First-principles data

When H2SeCl in P1 is calculated with HSE06+D3(BJ), the lowest ω_opt(Γ) (< 0 if imaginary) is 32.12 cm^-1. When Ca2NbO4 in I4/mmm is calculated with r2SCAN+rVV10, the DOS near EF (about ±0.2 eV) is 0.393 states/eV per atom. We ran r²SCAN on W3Fe5 in P4/mmm and found that its a-axis lattice constant is 2.991 angstrom, its lattice parameter c is 11.71 angstrom, its theoretical density is 13.17 g/cm^3, its mean distance to the closest neighbouring atom is 2.548 angstrom, its shortest W–neighbor distance in the first coordination shell is 2.588 angstrom and its d_max from W to its first coordination shell is 3.046 angstrom. We ran GGA-PBEsol on KSr2AsO in P4/mmm and found that its incompressibility is 48 GPa. We ran DD-RSH-CAM on NaCaLaBr6 in P3 (in the unit cell of NaSrLaBr6) and found that its calculated bandgap is 6.29 eV. When Ru6AlSi in P4/mmm is calculated with r²SCAN, the lowest ω_opt(Γ) (< 0 if imaginary) is -65.97 cm^-1. When Ti3SSe5 in P3m1 is calculated with rVV10, the volume is 22.0 Å3/atom. When C5Ge3Si2 in R3m is calculated with AM05, the DOS near EF (about ±0.2 eV) is 0.170 states/eV per atom. We ran GGA-PBEsol on Mg3PCl3 in Pm and found that its formation enthalpy is -1.34 eV atom⁻¹. When Hf2RhNiCu2Al2 in P-4m2 is calculated with r2SCAN+rVV10, the calculated bandgap is 0.00 eV. We ran optB88-vdW on CaCu2In in Fm-3m (remark: doubtful: it includes the strain energy of another functional's geometry) and found that its formation enthalpy is -0.20 eV atom⁻¹. We ran PBEsol on HSE06 bands + SOC on RbInAsH in P3m1 and found that its directionally averaged electron mobility at 300 K is 790.9 cm²/(V s), its basal-plane electron mobility at 300 K is 1058 cm²/(V s), its c-axis electron mobility at 300 K is 256.4 cm²/(V s), its hole mobility μh at 300 K (averaged over directions) is 85.67 cm²/(V s), its hole drift mobility μp (⊥ c, T = 300 K) is 127.8 cm²/(V s) and its 300 K hole mobility along the crystallographic c axis is 1.436 cm²/(V s). When BaCuF4 in P4/mbm is calculated with GGA-PBEsol (remark: without LO-TO splitting), the ω_max(Γ) is 482 cm^-1. We ran GGA-PBEsol on Ca2MgSe3 in Immm and found that its formation enthalpy is -1.76 eV atom⁻¹. When K2SCl4 in I4/mmm is calculated with vdW-DF2, the lowest ω_opt(Γ) (< 0 if imaginary) is 50.23 cm^-1. When Hf2GaN in R3m (at 10 GPa) is calculated with HSE, the volume is 14.7 Å3/atom.